Simulation summary

ωB97X-D3(BJ) predicts that gaseous [(InF3)2]⁻ (doublet, rearranged, anion of: indium trifluoride dimer) has an In–In separation of 3.053 Å and a shortest indium–fluorine distance of 1.970 Å.
ωB97X-D3(BJ) predicts that gaseous [(InCl3)2]⁺ (doublet, cation of: indium trichloride dimer) has an In–In separation of 3.312 Å and a shortest indium–chlorine distance of 2.242 Å.